When the elementary step (CH3)2NNH2* → N(CH3)2* + NH2* on Ru(0001) at an O precoverage of 9.8 nm⁻² (1.02 nm² cell) is calculated with harmonic transition-state theory on r2SCAN+rVV10//rev-vdW-DF2 (remark: the same calculation in rev-vdW-DF2 missed its lab check on clean surfaces' barriers; any barrier to entering the layer is left out; may be too fast, as any rise to the separated fragments isn't counted), the common logarithm of the reaction probability per surface collision from the gas phase at 300 °C, layer blocking not included is 0.0.

When the reaction Rh(C2H4)2(acac)* → Rh(C2H4)(acac)* + C2H4* on Rh(211) precovered with 7.9 O per nm² (1.78 nm² cell, acac: acetylacetonate) is calculated with harmonic transition-state theory on optB88-vdW//rev-vdW-DF2 (remark: the same calculation in rev-vdW-DF2 missed its lab check on clean surfaces' barriers; the surface itself rearranges; any barrier to entering the layer is left out; DFT didn't follow the whole path; may be too fast, as any rise to the separated fragments isn't counted), the common logarithm of the reaction probability per surface collision from the gas phase at 300 °C, layer blocking not included is -0.2.

When the reaction MoHCp(CO)3* → MoH(CO)3* + (Cp)* on Mo(110) precovered with 9.1 NH per nm² (1.75 nm² cell) is calculated with harmonic transition-state theory on rev-vdW-DF2 (remark: this method missed its lab check on clean surfaces' barriers; the layer has a lower arrangement that the search missed; the barrier may be far too high, as the path may not begin at the reactant's lowest pose; only an estimate, as no saddle converged; may be too fast, as any rise to the separated fragments isn't counted), the common logarithm of the reaction probability per surface collision from the gas phase at 300 °C, layer blocking not included is 0.0.